Calculated properties

Q: What does hybrid DFT (HSE06) give for a Ga_Zr center in monoclinic ZrO2 (charge +2, spin 3/2, about C1 symmetry, nucleus: O with 1 Ga at 1.92 Å and 3 Zr at 2.22 to 2.47 Å, 3.25 Å from the atom with the most spin) (remark: a lower, rearranged state exists)?
A: The isotropic hyperfine interaction with the oxygen-17 nucleus is -2.92 MHz, the ¹⁷O anisotropic HFCC A_aniso (A∥ = A_iso + 2A_aniso) is -2.89 MHz, the e²qQ/h for ¹⁷O is -2.83 MHz, the asymmetry of the EFG tensor is 0.43, the integrated spin magnetization in the atom's Voronoi volume is 0.049 electrons and the site-projected net spin of s character (PAW sphere) is 0.001 electrons.

Q: What does hybrid DFT (HSE06) give for the S_O–Ta_Hf center in monoclinic HfO2 (P2_1/c, monoclinic) (charge 0, spin 1/2, on the O site with 3 Hf at a mean 2.08 Å, about C1 symmetry, nucleus: O with 2 Hf at 2.06 to 2.08 Å and 1 Ta at 2.10 Å, 2.1 Å from the atom with the most spin)?
A: The isotropic hyperfine interaction with the oxygen-17 nucleus is 2.60 MHz, the ¹⁷O anisotropic HFCC A_aniso (A∥ = A_iso + 2A_aniso) is -4.35 MHz, the integrated spin magnetization in the atom's Voronoi volume is 0.046 electrons and the p-projected spin magnetization within the atom's PAW sphere is 0.008 electrons.

Task: estimate the PBEsol on HSE06 geometries result for the Mg_Hf–W_Hf center in HfZrO4 (Pc, monoclinic) (polar orthorhombic phase, Hf and Zr in alternate (001) planes, charge +1, spin 1/2, about C1 symmetry, nucleus: O with 1 Mg at 2.10 Å, 1 Hf at 2.28 Å and 1 Zr at 2.28 Å, with the most spin).
Answer: isotropic hyperfine interaction with the oxygen-17 nucleus -26.0 MHz, ¹⁷O anisotropic HFCC A_aniso (A∥ = A_iso + 2A_aniso) -96.2 MHz, e²qQ/h for ¹⁷O -10.3 MHz and integrated spin magnetization in the atom's Voronoi volume 0.658 electrons

Q: What does PBEsol on HSE06 geometries give for N on O's site next to Si on Hf's site in HfSiO4 (I41/amd) (charge 0, spin 1/2, about Cs symmetry, nucleus: O with 2 Si at 1.66 to 1.80 Å and 1 Hf at 2.48 Å, 2.64 Å from the atom with the most spin, mean of 2 alike)?
A: The isotropic hyperfine interaction with the oxygen-17 nucleus is -5.55 MHz, the ¹⁷O anisotropic HFCC A_aniso (A∥ = A_iso + 2A_aniso) is -4.48 MHz, the e²qQ/h for ¹⁷O is -5.44 MHz and the integrated spin magnetization in the atom's Voronoi volume is 0.026 electrons.

Task: estimate the DD-PBE0 on HSE06 geometries result for the Ge_Si–K_i center in alpha-quartz SiO2 (charge 0, spin 1/2, about C1 symmetry, nucleus: O with 1 Si at 1.60 Å, 1 Ge at 1.86 Å and 1 K at 2.46 Å, 1.86 Å from the atom with the most spin) (remark: this charge is never the stable one).
Answer: isotropic hyperfine interaction with the oxygen-17 nucleus -50.6 MHz, ¹⁷O anisotropic HFCC A_aniso (A∥ = A_iso + 2A_aniso) -6.65 MHz, e²qQ/h for ¹⁷O -6.38 MHz and integrated spin magnetization in the atom's Voronoi volume 0.043 electrons

Task: estimate the PBEsol on HSE06 geometries result for the Ca_Ga–N_O center in monoclinic Ga2O3 (charge +3, spin 1/2, on the O site with 3 Ga at a mean 1.91 Å and the Ga site with 6 O at a mean 2.00 Å, about C1 symmetry, nucleus: O with 1 N at 1.33 Å and 1 Ga at 2.02 Å, 1.33 Å from the atom with the most spin).
Answer: isotropic hyperfine interaction with the oxygen-17 nucleus -8.09 MHz, ¹⁷O anisotropic HFCC A_aniso (A∥ = A_iso + 2A_aniso) -28.9 MHz, e²qQ/h for ¹⁷O -10.5 MHz and integrated spin magnetization in the atom's Voronoi volume 0.166 electrons

Task: estimate the DD-PBE0 on HSE06 geometries result for a Rh_i center in sapphire (Al2O3) (charge +2, spin 1/2, about Ci symmetry, nucleus: O with 4 Al at 1.90 to 2.10 Å and 1 Rh at 2.01 Å, 2.01 Å from the atom with the most spin, mean of 4 alike).
Answer: isotropic hyperfine interaction with the oxygen-17 nucleus -10.2 MHz, ¹⁷O anisotropic HFCC A_aniso (A∥ = A_iso + 2A_aniso) -2.75 MHz, e²qQ/h for ¹⁷O -3.26 MHz and integrated spin magnetization in the atom's Voronoi volume 0.009 electrons

Task: estimate the r2SCAN on HSE06 geometries result for the F_O–Va_O center in A-La2O3 (charge -2, spin 3/2, on the O site with 6 La at a mean 2.73 Å and the O site with 4 La at a mean 2.39 Å, about Cs symmetry, nucleus: O with 4 La at 2.30 to 2.43 Å, 2.43 Å from the atom with the most spin, mean of 2 alike) (remark: the ground state is unsure; in a test radical the isotropic part was over 25% off the all-electron value).
Answer: isotropic hyperfine interaction with the oxygen-17 nucleus -2.42 MHz and ¹⁷O anisotropic HFCC A_aniso (A∥ = A_iso + 2A_aniso) 1.05 MHz

Q: What does DD-PBE0 on HSE06 geometries give for an Al_Ge center in hexagonal GeO2 (charge +1, spin 1, about C2 symmetry, nucleus: O with 1 Al at 1.84 Å and 1 Ge at 1.86 Å, with the most spin, mean of 2 alike)?
A: The isotropic hyperfine interaction with the oxygen-17 nucleus is -29.3 MHz, the ¹⁷O anisotropic HFCC A_aniso (A∥ = A_iso + 2A_aniso) is -67.5 MHz, the e²qQ/h for ¹⁷O is -14.5 MHz and the integrated spin magnetization in the atom's Voronoi volume is 0.917 electrons.